DFT results

formula	space group	method	result
CaIrPdSi2	I-4m2	r2SCAN	CIELAB lightness 77; CIE a* 5; CIE 1976 b* coordinate 8; colour coordinate C* (CIELAB) 9
Rb2K2Au2O	Immm, #71	r2SCAN	formation energy from the elements -0.62 eV atom⁻¹